Calculated properties

NiAu₄Cu₃Sn₄ in Pmmm, neutral tin antisite on the copper site (site 3 of 3), 24-atom cell, from the pure elements by r2SCAN meta-GGA (remark: doubtful) → E_form 1.28 eV
CaCu₂As₂(1 0 0) slab in P4/nmm, 6.2 Å film by HSEsol (remark: doubtful: it includes the strain energy of another functional's geometry) → γ_surf 0.93 J m⁻²
ScMnRuSi₂ in I-4m2, neutral silicon monovacancy, 25-atom cell, from the pure elements by DFT (PBEsol) → E_form 3.43 eV
Fe₃Co₄NiB₄ in Amm2, aluminum dopant on a cobalt site (next to 4 B, 2 Co and 9 Fe), 1 in 12 by r2SCAN meta-GGA → lattice parameter along the a axis 7.080 Å, cell parameter along the b axis 4.174 Å, cell length c 7.194 Å, average of the 15 shortest interatomic distances from the doping site 2.510 Å, ΔV_atom/V_atom 0.546 %